1. NV2Zr [P4/nmm]: vdW-DF2 enthalpy of formation -0.8 eV per atom
2. Pb2Ru [P4/mmm]: RPA@r²SCAN enthalpy of formation 0.3 eV per atom